Compound; Space group; Method; Absorptive part of the interband relative permittivity at 0.5 eV; Absorptive part of the interband relative permittivity at 0.75 eV; Absorptive part of the interband relative permittivity at 1 eV; Absorptive part of the interband relative permittivity at 1.25 eV; Absorptive part of the interband relative permittivity at 1.5 eV; Absorptive part of the interband relative permittivity at 2 eV
hexagonal La-Zn-Tl compound LaZnTl; P6_3/mmc, #194; DFT (r2SCAN); 86; 32; 34; 30; 23; 17